Calculated properties

Within r²SCAN with spin–orbit coupling, hole transport in ZrSnF6 (space group Fm-3m) is found to have a thermopower at 300 K for a doping level of 1e+18 cm⁻³ of 581 μV K⁻¹, a thermopower at 300 K for a doping level of 1e+19 cm⁻³ of 383 μV K⁻¹, a thermopower at 300 K for a doping level of 1e+20 cm⁻³ of 196 μV K⁻¹ and a thermopower at 300 K for a doping level of 1e+21 cm⁻³ of 65 μV K⁻¹.